Relaxed structures from a DFT study of the etch step *ZnF + *O + HF(g) + HF(g) → *ZnF-F + *O-H + HF(g), where F is shared with Zn and Zn (HF splitting its H-F bond over ZnF and O, with a second HF as the proton's relay) on fluorinated wurtzite ZnO(10-10), with 11.9 F per nm²

They can include metastable forms, forms that only their symmetry keeps from distorting, and reference structures, such as a clean host or a free molecule. Many lattices were held, and may come from another functional. Learned potentials proposed many of the starting structures, and made any amorphous part.

A slab (34 F, 2 H, 48 O and 64 Zn atoms), relaxed in r2SCAN+rVV10 with the first 72 atoms held:
148
Lattice="12.9027 0 0 0 10.3924 0 0 0 27.5" pbc="T T F"
F 0.228 5.084 6
F 6.679 5.086 6.001
F 0.231 10.291 6
F 6.679 10.28 6.001
F 3.348 4.795 6.56
F 9.8 4.792 6.567
F 3.35 9.99 6.565
F 9.803 9.985 6.575
Zn 5.143 0.086 7.165
Zn 11.598 0.092 7.163
Zn 5.142 5.278 7.165
Zn 11.596 5.282 7.165
Zn 1.609 5.006 7.352
Zn 8.059 5.004 7.354
Zn 1.609 10.204 7.354
Zn 8.057 10.197 7.355
O 4.894 1.881 7.752
O 11.345 1.885 7.753
O 4.891 7.072 7.755
O 11.343 7.074 7.755
F 1.657 1.815 7.924
F 8.106 1.809 7.923
F 1.655 7.01 7.924
F 8.105 7.008 7.924
Zn 6.365 2.623 8.646
Zn 12.816 2.628 8.646
O 0.067 4.546 8.565
O 6.515 4.541 8.564
Zn 6.362 7.818 8.645
Zn 12.815 7.821 8.645
O 0.065 9.74 8.562
O 6.511 9.736 8.564
Zn 3.394 2.386 8.68
Zn 9.843 2.387 8.68
Zn 3.392 7.582 8.68
Zn 9.842 7.583 8.68
F 2.96 4.326 8.984
F 9.396 4.321 8.989
F 2.952 9.521 8.988
F 9.393 9.515 8.994
Zn 0.012 5.168 10.414
Zn 6.463 5.165 10.413
Zn 0.011 10.362 10.412
Zn 6.462 10.361 10.413
O 0.014 1.943 10.505
O 6.466 1.941 10.506
O 0.015 7.141 10.506
O 6.466 7.138 10.506
O 3.229 1.921 10.573
O 9.68 1.92 10.573
O 3.228 7.118 10.574
O 9.68 7.115 10.574
Zn 3.212 5.186 10.766
Zn 9.664 5.185 10.766
Zn 3.213 10.382 10.767
Zn 9.664 10.382 10.767
Zn 1.595 2.583 11.441
Zn 4.875 2.57 11.447
Zn 8.046 2.583 11.441
Zn 11.327 2.569 11.447
Zn 1.595 7.781 11.441
Zn 4.876 7.765 11.447
Zn 8.047 7.78 11.441
Zn 11.326 7.766 11.447
O 1.552 4.545 11.519
O 4.884 4.542 11.481
O 8.002 4.544 11.52
O 11.336 4.541 11.481
O 1.551 9.742 11.519
O 4.884 9.737 11.481
O 8.002 9.741 11.52
O 11.336 9.738 11.481
O 1.604 1.934 13.31
O 4.94 1.953 13.317
O 8.058 1.967 13.335
Zn 4.886 5.173 13.349
O 11.34 7.139 13.336
O 1.545 7.151 13.308
O 4.892 7.153 13.347
O 8.004 7.158 13.317
Zn 11.384 10.381 13.342
Zn 8.022 0.005 13.37
O 11.373 1.959 13.355
Zn 1.558 5.182 13.381
Zn 8.015 5.187 13.373
Zn 11.349 5.161 13.354
Zn 1.558 10.363 13.394
Zn 4.921 10.377 13.351
Zn 9.671 7.789 14.042
Zn 3.258 2.571 14.075
Zn 9.71 2.581 14.134
Zn 3.211 7.794 14.058
O 3.221 4.519 14.194
O 9.676 4.535 14.231
O 3.249 9.734 14.202
O 9.707 9.738 14.212
O 12.897 4.531 14.343
O 6.452 4.557 14.327
Zn 0.073 2.557 14.438
Zn 6.485 2.586 14.416
Zn 0.016 7.735 14.432
Zn 6.464 7.785 14.424
O 12.891 9.716 14.379
O 6.478 9.757 14.357
F 2.921 6.923 15.824
F 3.487 1.762 15.868
F 9.482 7.013 15.874
F 9.61 1.797 15.995
Zn 3.34 4.966 16.099
Zn 9.767 4.989 16.111
Zn 3.442 10.159 16.104
Zn 9.821 10.235 16.059
Zn 6.374 0.041 16.227
Zn 0.045 0.071 16.224
O 0.277 1.938 16.235
Zn 12.763 5.089 16.228
Zn 6.269 5.268 16.171
O 6.537 1.957 16.252
O 0 7.058 16.258
O 6.508 7.175 16.273
F 1.711 9.416 16.694
F 1.634 4.497 16.916
F 8.017 4.553 16.905
F 8.162 9.622 16.914
O 4.833 4.457 17.033
O 11.338 9.62 17.085
O 4.905 9.685 17.119
O 11.213 4.617 17.18
Zn 4.901 2.612 17.536
Zn 1.594 7.52 17.467
Zn 8.043 7.603 17.477
Zn 7.782 2.576 17.603
Zn 11.548 7.603 17.601
Zn 1.397 2.46 17.731
Zn 5.128 7.892 17.71
H 11.274 10.185 17.906
Zn 11.248 3.016 18.222
F 3.173 2.257 18.343
F 3.342 7.34 18.264
F 9.778 7.46 18.32
F 9.344 2.769 18.587
F 0.794 0.596 18.677
F 11.429 1.109 18.767
F 6.315 2.41 18.847
F 0.18 7.702 18.788
F 6.681 7.676 18.85
H 12.73 0.834 18.878
F 0.127 3.302 18.922

A slab (34 F, 2 H, 48 O and 64 Zn atoms), relaxed in r2SCAN+rVV10 with the first 72 atoms held:
148
Lattice="12.9027 0 0 0 10.3924 0 0 0 27.5" pbc="T T F"
F 0.228 5.084 6
F 6.679 5.086 6.001
F 0.231 10.291 6
F 6.679 10.28 6.001
F 3.348 4.795 6.56
F 9.8 4.792 6.567
F 3.35 9.99 6.565
F 9.803 9.985 6.575
Zn 5.143 0.086 7.165
Zn 11.598 0.092 7.163
Zn 5.142 5.278 7.165
Zn 11.596 5.282 7.165
Zn 1.609 5.006 7.352
Zn 8.059 5.004 7.354
Zn 1.609 10.204 7.354
Zn 8.057 10.197 7.355
O 4.894 1.881 7.752
O 11.345 1.885 7.753
O 4.891 7.072 7.755
O 11.343 7.074 7.755
F 1.657 1.815 7.924
F 8.106 1.809 7.923
F 1.655 7.01 7.924
F 8.105 7.008 7.924
Zn 6.365 2.623 8.646
Zn 12.816 2.628 8.646
O 0.067 4.546 8.565
O 6.515 4.541 8.564
Zn 6.362 7.818 8.645
Zn 12.815 7.821 8.645
O 0.065 9.74 8.562
O 6.511 9.736 8.564
Zn 3.394 2.386 8.68
Zn 9.843 2.387 8.68
Zn 3.392 7.582 8.68
Zn 9.842 7.583 8.68
F 2.96 4.326 8.984
F 9.396 4.321 8.989
F 2.952 9.521 8.988
F 9.393 9.515 8.994
Zn 0.012 5.168 10.414
Zn 6.463 5.165 10.413
Zn 0.011 10.362 10.412
Zn 6.462 10.361 10.413
O 0.014 1.943 10.505
O 6.466 1.941 10.506
O 0.015 7.141 10.506
O 6.466 7.138 10.506
O 3.229 1.921 10.573
O 9.68 1.92 10.573
O 3.228 7.118 10.574
O 9.68 7.115 10.574
Zn 3.212 5.186 10.766
Zn 9.664 5.185 10.766
Zn 3.213 10.382 10.767
Zn 9.664 10.382 10.767
Zn 1.595 2.583 11.441
Zn 4.875 2.57 11.447
Zn 8.046 2.583 11.441
Zn 11.327 2.569 11.447
Zn 1.595 7.781 11.441
Zn 4.876 7.765 11.447
Zn 8.047 7.78 11.441
Zn 11.326 7.766 11.447
O 1.552 4.545 11.519
O 4.884 4.542 11.481
O 8.002 4.544 11.52
O 11.336 4.541 11.481
O 1.551 9.742 11.519
O 4.884 9.737 11.481
O 8.002 9.741 11.52
O 11.336 9.738 11.481
O 1.552 1.948 13.318
O 8.01 1.966 13.314
O 11.353 1.957 13.349
Zn 11.377 5.172 13.348
O 1.561 7.145 13.318
O 4.91 7.143 13.347
O 11.36 7.146 13.343
O 8.018 7.164 13.316
Zn 4.926 10.377 13.347
Zn 11.356 10.374 13.347
Zn 8.031 0.001 13.378
O 4.902 1.96 13.353
Zn 1.591 5.176 13.388
Zn 4.904 5.163 13.356
Zn 8.028 5.199 13.367
Zn 1.573 10.374 13.383
Zn 9.677 2.608 14.049
Zn 3.215 2.551 14.094
Zn 3.23 7.8 14.051
Zn 9.686 7.805 14.05
O 3.249 4.498 14.23
O 9.695 4.55 14.206
O 3.259 9.737 14.186
O 9.69 9.743 14.224
O 0.021 4.509 14.325
O 6.476 4.546 14.333
O 12.9 9.742 14.332
Zn 6.478 2.573 14.438
Zn 0.028 7.773 14.43
Zn 6.481 7.799 14.421
O 6.474 9.769 14.359
Zn 0.028 2.535 14.464
F 9.433 1.76 15.843
F 2.996 6.89 15.816
F 2.934 1.698 15.893
F 9.522 6.989 15.863
Zn 3.435 4.924 16.128
Zn 9.858 5.007 16.091
Zn 3.393 10.157 16.111
Zn 9.865 10.202 16.121
Zn 6.341 0.046 16.23
Zn 12.834 0.037 16.211
Zn 12.82 5.122 16.186
Zn 6.423 5.276 16.162
O 0.059 1.953 16.336
O 6.524 1.968 16.299
O 0.032 7.058 16.271
O 6.578 7.19 16.268
F 1.644 9.352 16.549
F 1.68 4.424 16.887
F 8.14 4.413 16.876
F 8.127 9.664 16.932
O 11.304 4.523 17.111
O 4.952 4.628 17.115
O 4.87 9.629 17.066
O 11.349 9.638 17.055
Zn 1.625 7.497 17.369
Zn 8.103 2.41 17.473
Zn 8.059 7.66 17.513
Zn 11.519 7.795 17.511
Zn 1.612 2.393 17.629
Zn 11.578 2.722 17.693
Zn 5.231 2.831 17.707
Zn 5.119 7.833 17.659
F 9.821 2.141 18.289
F 3.429 2.522 18.284
F 3.305 7.364 18.272
F 9.787 7.406 18.31
F 1.741 0.501 18.572
F 6.648 7.684 18.844
F 0.214 7.8 18.805
F 6.761 2.576 18.859
F 0.179 2.768 18.897
H 1.138 0.146 19.276
H 0.249 8.921 19.658
F 0.318 9.793 20.118

A slab (34 F, 2 H, 48 O and 64 Zn atoms), relaxed in r2SCAN+rVV10 with the first 72 atoms held:
148
Lattice="12.9027 0 0 0 10.3924 0 0 0 27.5" pbc="T T F"
F 0.228 5.084 6
F 6.679 5.086 6.001
F 0.231 10.291 6
F 6.679 10.28 6.001
F 3.348 4.795 6.56
F 9.8 4.792 6.567
F 3.35 9.99 6.565
F 9.803 9.985 6.575
Zn 5.143 0.086 7.165
Zn 11.598 0.092 7.163
Zn 5.142 5.278 7.165
Zn 11.596 5.282 7.165
Zn 1.609 5.006 7.352
Zn 8.059 5.004 7.354
Zn 1.609 10.204 7.354
Zn 8.057 10.197 7.355
O 4.894 1.881 7.752
O 11.345 1.885 7.753
O 4.891 7.072 7.755
O 11.343 7.074 7.755
F 1.657 1.815 7.924
F 8.106 1.809 7.923
F 1.655 7.01 7.924
F 8.105 7.008 7.924
Zn 6.365 2.623 8.646
Zn 12.816 2.628 8.646
O 0.067 4.546 8.565
O 6.515 4.541 8.564
Zn 6.362 7.818 8.645
Zn 12.815 7.821 8.645
O 0.065 9.74 8.562
O 6.511 9.736 8.564
Zn 3.394 2.386 8.68
Zn 9.843 2.387 8.68
Zn 3.392 7.582 8.68
Zn 9.842 7.583 8.68
F 2.96 4.326 8.984
F 9.396 4.321 8.989
F 2.952 9.521 8.988
F 9.393 9.515 8.994
Zn 0.012 5.168 10.414
Zn 6.463 5.165 10.413
Zn 0.011 10.362 10.412
Zn 6.462 10.361 10.413
O 0.014 1.943 10.505
O 6.466 1.941 10.506
O 0.015 7.141 10.506
O 6.466 7.138 10.506
O 3.229 1.921 10.573
O 9.68 1.92 10.573
O 3.228 7.118 10.574
O 9.68 7.115 10.574
Zn 3.212 5.186 10.766
Zn 9.664 5.185 10.766
Zn 3.213 10.382 10.767
Zn 9.664 10.382 10.767
Zn 1.595 2.583 11.441
Zn 4.875 2.57 11.447
Zn 8.046 2.583 11.441
Zn 11.327 2.569 11.447
Zn 1.595 7.781 11.441
Zn 4.876 7.765 11.447
Zn 8.047 7.78 11.441
Zn 11.326 7.766 11.447
O 1.552 4.545 11.519
O 4.884 4.542 11.481
O 8.002 4.544 11.52
O 11.336 4.541 11.481
O 1.551 9.742 11.519
O 4.884 9.737 11.481
O 8.002 9.741 11.52
O 11.336 9.738 11.481
O 1.552 1.96 13.317
O 4.907 1.958 13.341
O 8.018 1.968 13.32
Zn 4.926 5.187 13.335
O 1.559 7.159 13.319
O 4.913 7.161 13.343
O 8.019 7.15 13.316
Zn 4.926 10.375 13.35
Zn 8.029 0.002 13.373
O 11.357 1.951 13.357
Zn 1.573 5.192 13.372
Zn 8.044 5.183 13.388
Zn 11.36 5.158 13.359
O 11.363 7.139 13.35
Zn 1.579 10.388 13.379
Zn 11.368 10.364 13.355
Zn 3.224 2.602 14.036
Zn 3.231 7.814 14.031
Zn 9.683 2.574 14.098
Zn 9.685 7.79 14.063
O 3.252 4.544 14.181
O 9.7 4.521 14.25
O 3.254 9.749 14.21
O 9.688 9.731 14.197
O 0.022 4.511 14.322
O 6.467 4.555 14.337
O 0.024 9.751 14.347
Zn 6.476 2.584 14.425
Zn 0.023 7.784 14.436
Zn 6.487 7.787 14.427
O 6.475 9.759 14.355
Zn 0.026 2.537 14.477
F 3.005 1.775 15.838
F 3.037 6.96 15.826
F 9.438 1.718 15.895
F 9.479 6.947 15.86
Zn 3.459 4.993 16.059
Zn 3.427 10.214 16.106
Zn 9.839 10.17 16.107
Zn 6.379 0.045 16.22
Zn 12.801 0.057 16.225
Zn 9.873 4.952 16.155
Zn 12.866 5.146 16.175
Zn 6.347 5.263 16.183
O 6.506 1.972 16.277
O 0.118 7.082 16.28
O 6.529 7.176 16.277
O 0.078 1.959 16.355
F 1.737 4.436 16.826
F 1.683 9.582 16.809
F 8.089 4.516 16.874
O 11.342 9.514 16.933
F 8.122 9.6 16.916
O 4.891 4.503 17.094
O 11.375 4.57 17.139
O 4.889 9.702 17.094
Zn 1.666 7.603 17.383
Zn 1.641 2.451 17.493
Zn 7.973 2.51 17.494
Zn 8.082 7.594 17.492
Zn 11.546 7.724 17.521
Zn 5.098 2.698 17.674
Zn 5.152 7.909 17.679
Zn 11.598 2.812 17.901
F 3.352 2.133 18.292
F 9.649 2.66 18.296
F 9.814 7.329 18.304
F 3.342 7.42 18.282
F 6.69 7.698 18.841
F 0.253 7.945 18.797
F 6.597 2.496 18.866
F 0.402 2.982 18.857
F 11.441 1.075 19.075
H 0.448 9.271 19.228
H 12.27 0.61 19.273
F 0.603 10.233 19.404

A slab (34 F, 2 H, 48 O and 64 Zn atoms), relaxed in r2SCAN+rVV10 with the first 72 atoms held:
148
Lattice="12.9027 0 0 0 10.3924 0 0 0 27.5" pbc="T T F"
F 0.228 5.084 6
F 6.679 5.086 6.001
F 0.231 10.291 6
F 6.679 10.28 6.001
F 3.348 4.795 6.56
F 9.8 4.792 6.567
F 3.35 9.99 6.565
F 9.803 9.985 6.575
Zn 5.143 0.086 7.165
Zn 11.598 0.092 7.163
Zn 5.142 5.278 7.165
Zn 11.596 5.282 7.165
Zn 1.609 5.006 7.352
Zn 8.059 5.004 7.354
Zn 1.609 10.204 7.354
Zn 8.057 10.197 7.355
O 4.894 1.881 7.752
O 11.345 1.885 7.753
O 4.891 7.072 7.755
O 11.343 7.074 7.755
F 1.657 1.815 7.924
F 8.106 1.809 7.923
F 1.655 7.01 7.924
F 8.105 7.008 7.924
Zn 6.365 2.623 8.646
Zn 12.816 2.628 8.646
O 0.067 4.546 8.565
O 6.515 4.541 8.564
Zn 6.362 7.818 8.645
Zn 12.815 7.821 8.645
O 0.065 9.74 8.562
O 6.511 9.736 8.564
Zn 3.394 2.386 8.68
Zn 9.843 2.387 8.68
Zn 3.392 7.582 8.68
Zn 9.842 7.583 8.68
F 2.96 4.326 8.984
F 9.396 4.321 8.989
F 2.952 9.521 8.988
F 9.393 9.515 8.994
Zn 0.012 5.168 10.414
Zn 6.463 5.165 10.413
Zn 0.011 10.362 10.412
Zn 6.462 10.361 10.413
O 0.014 1.943 10.505
O 6.466 1.941 10.506
O 0.015 7.141 10.506
O 6.466 7.138 10.506
O 3.229 1.921 10.573
O 9.68 1.92 10.573
O 3.228 7.118 10.574
O 9.68 7.115 10.574
Zn 3.212 5.186 10.766
Zn 9.664 5.185 10.766
Zn 3.213 10.382 10.767
Zn 9.664 10.382 10.767
Zn 1.595 2.583 11.441
Zn 4.875 2.57 11.447
Zn 8.046 2.583 11.441
Zn 11.327 2.569 11.447
Zn 1.595 7.781 11.441
Zn 4.876 7.765 11.447
Zn 8.047 7.78 11.441
Zn 11.326 7.766 11.447
O 1.552 4.545 11.519
O 4.884 4.542 11.481
O 8.002 4.544 11.52
O 11.336 4.541 11.481
O 1.551 9.742 11.519
O 4.884 9.737 11.481
O 8.002 9.741 11.52
O 11.336 9.738 11.481
O 4.95 1.949 13.302
O 1.616 1.961 13.288
O 8.087 2.002 13.342
Zn 4.904 5.198 13.349
O 8.01 7.138 13.325
O 11.351 7.094 13.322
O 1.593 7.157 13.315
Zn 11.344 10.389 13.339
Zn 1.522 0 13.372
Zn 7.996 0.041 13.373
O 11.402 1.952 13.356
Zn 11.377 5.109 13.351
Zn 1.591 5.191 13.37
Zn 8.019 5.161 13.38
O 4.882 7.177 13.359
Zn 4.865 10.368 13.368
Zn 9.685 7.803 13.987
Zn 3.267 2.582 14.051
Zn 3.229 7.873 14.123
Zn 9.766 2.548 14.215
O 3.241 4.535 14.205
O 9.68 9.738 14.219
O 3.178 9.807 14.239
O 0.044 4.471 14.328
O 9.697 4.526 14.257
O 12.857 9.695 14.345
O 6.455 9.768 14.342
Zn 6.485 2.578 14.415
O 6.453 4.566 14.362
Zn 0.028 7.733 14.369
Zn 6.47 7.8 14.425
Zn 0.13 2.46 14.537
F 3.763 2.048 15.886
F 2.975 6.923 15.857
F 9.633 7.141 15.872
O 1.19 1.396 16.025
F 9.241 1.667 15.969
Zn 3.026 0.135 16.125
F 11.618 2.71 16.063
Zn 3.381 4.95 16.093
Zn 9.773 5.118 16.062
Zn 12.763 5.154 16.104
Zn 9.699 10.143 16.101
Zn 6.137 0.08 16.183
Zn 6.295 5.271 16.21
O 0.036 7.1 16.219
Zn 0.004 10.312 16.222
O 6.488 1.97 16.262
O 6.469 7.195 16.286
F 1.592 4.419 16.888
F 8.094 4.507 16.89
O 4.581 9.702 16.88
O 11.288 9.604 17.048
F 7.992 9.692 16.954
F 1.595 9.395 17.087
O 4.834 4.584 17.156
O 11.21 5.19 17.302
Zn 7.916 2.478 17.492
Zn 11.352 7.281 17.505
Zn 1.523 7.461 17.461
Zn 1.588 2.444 17.567
Zn 5.018 2.718 17.577
Zn 7.829 7.734 17.59
Zn 4.874 7.966 17.58
Zn 11.254 3.35 17.936
H 11.347 9.87 17.996
F 3.199 7.265 18.341
F 9.582 7.592 18.336
F 3.266 2.261 18.411
F 9.597 2.585 18.44
F 0.011 2.76 18.639
F 6.518 2.532 18.828
F 12.866 7.616 18.806
F 6.367 7.893 18.837
H 12.595 8.997 19.354
F 12.271 9.904 19.439

A slab (34 F, 2 H, 48 O and 64 Zn atoms), relaxed in r2SCAN+rVV10 with the first 72 atoms held:
148
Lattice="12.9027 0 0 0 10.3924 0 0 0 27.5" pbc="T T F"
F 0.228 5.084 6
F 6.679 5.086 6.001
F 0.231 10.291 6
F 6.679 10.28 6.001
F 3.348 4.795 6.56
F 9.8 4.792 6.567
F 3.35 9.99 6.565
F 9.803 9.985 6.575
Zn 5.143 0.086 7.165
Zn 11.598 0.092 7.163
Zn 5.142 5.278 7.165
Zn 11.596 5.282 7.165
Zn 1.609 5.006 7.352
Zn 8.059 5.004 7.354
Zn 1.609 10.204 7.354
Zn 8.057 10.197 7.355
O 4.894 1.881 7.752
O 11.345 1.885 7.753
O 4.891 7.072 7.755
O 11.343 7.074 7.755
F 1.657 1.815 7.924
F 8.106 1.809 7.923
F 1.655 7.01 7.924
F 8.105 7.008 7.924
Zn 6.365 2.623 8.646
Zn 12.816 2.628 8.646
O 0.067 4.546 8.565
O 6.515 4.541 8.564
Zn 6.362 7.818 8.645
Zn 12.815 7.821 8.645
O 0.065 9.74 8.562
O 6.511 9.736 8.564
Zn 3.394 2.386 8.68
Zn 9.843 2.387 8.68
Zn 3.392 7.582 8.68
Zn 9.842 7.583 8.68
F 2.96 4.326 8.984
F 9.396 4.321 8.989
F 2.952 9.521 8.988
F 9.393 9.515 8.994
Zn 0.012 5.168 10.414
Zn 6.463 5.165 10.413
Zn 0.011 10.362 10.412
Zn 6.462 10.361 10.413
O 0.014 1.943 10.505
O 6.466 1.941 10.506
O 0.015 7.141 10.506
O 6.466 7.138 10.506
O 3.229 1.921 10.573
O 9.68 1.92 10.573
O 3.228 7.118 10.574
O 9.68 7.115 10.574
Zn 3.212 5.186 10.766
Zn 9.664 5.185 10.766
Zn 3.213 10.382 10.767
Zn 9.664 10.382 10.767
Zn 1.595 2.583 11.441
Zn 4.875 2.57 11.447
Zn 8.046 2.583 11.441
Zn 11.327 2.569 11.447
Zn 1.595 7.781 11.441
Zn 4.876 7.765 11.447
Zn 8.047 7.78 11.441
Zn 11.326 7.766 11.447
O 1.552 4.545 11.519
O 4.884 4.542 11.481
O 8.002 4.544 11.52
O 11.336 4.541 11.481
O 1.551 9.742 11.519
O 4.884 9.737 11.481
O 8.002 9.741 11.52
O 11.336 9.738 11.481
O 1.527 1.931 13.306
O 11.32 1.943 13.331
O 8.015 1.966 13.325
Zn 4.911 5.179 13.341
Zn 11.371 5.178 13.341
O 8.014 7.143 13.31
O 1.562 7.171 13.322
O 4.909 7.154 13.34
O 11.378 7.153 13.346
Zn 4.929 10.375 13.348
Zn 11.382 10.37 13.35
Zn 8.037 0.002 13.374
O 4.887 1.96 13.355
Zn 1.587 5.202 13.373
Zn 8.036 5.176 13.379
Zn 1.555 10.353 13.409
Zn 9.686 7.771 14.022
Zn 3.187 2.561 14.072
Zn 9.675 2.569 14.109
Zn 3.232 7.807 14.075
O 3.25 4.507 14.182
O 9.71 4.522 14.246
O 3.266 9.747 14.185
O 9.708 9.713 14.209
O 0.017 4.485 14.276
O 6.468 4.553 14.332
Zn 12.899 2.507 14.441
Zn 6.462 2.584 14.423
Zn 6.476 7.787 14.417
O 6.489 9.759 14.353
O 12.88 9.799 14.446
Zn 0.04 7.814 14.461
F 2.803 1.688 15.847
F 3.102 6.902 15.833
F 9.466 1.667 15.905
F 9.482 7.023 15.859
Zn 3.481 4.95 16.071
Zn 9.877 5.022 16.101
Zn 0.033 5.084 16.111
Zn 9.88 10.109 16.078
Zn 3.426 10.195 16.109
Zn 6.402 0.04 16.22
Zn 6.361 5.277 16.171
O 0.125 7.025 16.219
O 6.542 1.967 16.273
O 12.771 2.081 16.329
O 6.529 7.188 16.269
Zn 0.033 0.115 16.368
F 1.717 9.316 16.514
F 1.757 4.343 16.76
F 8.122 4.521 16.838
F 8.17 9.622 16.94
O 4.934 4.506 17.099
O 11.36 9.477 17.098
O 4.904 9.703 17.079
O 11.361 4.949 17.215
Zn 8.038 2.516 17.444
Zn 1.592 7.542 17.474
Zn 8.041 7.606 17.502
Zn 1.593 2.389 17.617
Zn 11.554 7.067 17.637
Zn 5.171 2.715 17.706
Zn 5.104 7.897 17.663
Zn 11.615 2.993 17.815
H 11.263 9.822 18.005
F 9.739 2.735 18.233
F 0.947 0.567 18.266
F 3.418 2.205 18.272
F 3.323 7.404 18.288
F 9.756 7.352 18.33
H 12.664 0.848 18.843
F 0.346 3.31 18.792
F 0.15 7.517 18.79
F 6.642 7.706 18.837
F 6.71 2.505 18.853
F 11.683 1.059 18.975

A slab (33 F, 1 H, 48 O and 64 Zn atoms), relaxed in r2SCAN+rVV10 with the first 72 atoms held:
146
Lattice="12.9027 0 0 0 10.3924 0 0 0 27.5" pbc="T T F"
F 0.228 5.084 6
F 6.679 5.086 6.001
F 0.231 10.291 6
F 6.679 10.28 6.001
F 3.348 4.795 6.56
F 9.8 4.792 6.567
F 3.35 9.99 6.565
F 9.803 9.985 6.575
Zn 5.143 0.086 7.165
Zn 11.598 0.092 7.163
Zn 5.142 5.278 7.165
Zn 11.596 5.282 7.165
Zn 1.609 5.006 7.352
Zn 8.059 5.004 7.354
Zn 1.609 10.204 7.354
Zn 8.057 10.197 7.355
O 4.894 1.881 7.752
O 11.345 1.885 7.753
O 4.891 7.072 7.755
O 11.343 7.074 7.755
F 1.657 1.815 7.924
F 8.106 1.809 7.923
F 1.655 7.01 7.924
F 8.105 7.008 7.924
Zn 6.365 2.623 8.646
Zn 12.816 2.628 8.646
O 0.067 4.546 8.565
O 6.515 4.541 8.564
Zn 6.362 7.818 8.645
Zn 12.815 7.821 8.645
O 0.065 9.74 8.562
O 6.511 9.736 8.564
Zn 3.394 2.386 8.68
Zn 9.843 2.387 8.68
Zn 3.392 7.582 8.68
Zn 9.842 7.583 8.68
F 2.96 4.326 8.984
F 9.396 4.321 8.989
F 2.952 9.521 8.988
F 9.393 9.515 8.994
Zn 0.012 5.168 10.414
Zn 6.463 5.165 10.413
Zn 0.011 10.362 10.412
Zn 6.462 10.361 10.413
O 0.014 1.943 10.505
O 6.466 1.941 10.506
O 0.015 7.141 10.506
O 6.466 7.138 10.506
O 3.229 1.921 10.573
O 9.68 1.92 10.573
O 3.228 7.118 10.574
O 9.68 7.115 10.574
Zn 3.212 5.186 10.766
Zn 9.664 5.185 10.766
Zn 3.213 10.382 10.767
Zn 9.664 10.382 10.767
Zn 1.595 2.583 11.441
Zn 4.875 2.57 11.447
Zn 8.046 2.583 11.441
Zn 11.327 2.569 11.447
Zn 1.595 7.781 11.441
Zn 4.876 7.765 11.447
Zn 8.047 7.78 11.441
Zn 11.326 7.766 11.447
O 1.552 4.545 11.519
O 4.884 4.542 11.481
O 8.002 4.544 11.52
O 11.336 4.541 11.481
O 1.551 9.742 11.519
O 4.884 9.737 11.481
O 8.002 9.741 11.52
O 11.336 9.738 11.481
O 1.595 1.929 13.348
O 4.949 1.935 13.302
O 11.288 1.913 13.291
O 8.025 1.955 13.316
Zn 11.352 5.192 13.345
O 8.005 7.145 13.31
O 1.586 7.185 13.328
O 11.347 7.156 13.344
Zn 1.609 5.224 13.376
Zn 4.899 5.191 13.352
Zn 8.02 5.18 13.38
O 4.864 7.169 13.367
Zn 1.59 10.333 13.392
Zn 11.355 10.331 13.36
Zn 4.918 10.354 13.366
Zn 8.031 10.383 13.388
Zn 3.282 2.531 14.077
Zn 9.661 2.594 14.092
Zn 9.663 7.797 14.054
Zn 12.869 2.581 14.213
O 3.238 4.48 14.184
O 9.699 4.538 14.225
Zn 3.22 7.865 14.172
O 0.028 4.527 14.303
O 6.456 4.544 14.347
O 0.008 9.726 14.343
O 6.479 9.734 14.349
O 9.692 9.733 14.253
O 3.258 9.814 14.293
Zn 6.476 2.563 14.422
Zn 0.031 7.742 14.45
Zn 6.468 7.768 14.426
F 2.933 6.753 15.817
F 9.43 6.969 15.849
F 9.583 1.762 15.91
F 3.765 1.984 15.931
O 12.529 1.919 16.075
Zn 3.438 4.823 16.078
Zn 9.839 5.029 16.113
Zn 6.329 0.005 16.216
Zn 12.808 5.088 16.18
Zn 6.379 5.243 16.204
Zn 9.919 10.147 16.153
O 6.643 1.91 16.251
O 0.005 6.997 16.252
O 6.54 7.158 16.28
Zn 0.026 10.262 16.257
Zn 3.302 10.365 16.253
H 0.507 2.068 16.458
F 1.704 9.11 16.499
F 1.685 4.186 16.941
F 8.132 4.388 16.89
F 8.148 9.638 16.906
F 1.744 1.038 17.144
O 4.913 4.521 17.126
O 11.291 4.512 17.128
O 11.396 9.614 17.125
O 4.831 9.652 17.054
Zn 1.628 7.367 17.442
Zn 8.113 2.364 17.485
Zn 8.054 7.65 17.504
Zn 5.261 2.7 17.578
Zn 11.416 2.699 17.646
Zn 11.601 7.778 17.653
Zn 5.111 7.868 17.653
Zn 1.931 2.636 18.303
F 3.369 7.237 18.267
F 9.79 7.373 18.289
F 9.774 2.096 18.409
F 3.687 2.398 18.758
F 6.74 2.475 18.832
F 0.135 2.647 18.801
F 0.258 7.535 18.809
F 6.656 7.744 18.838
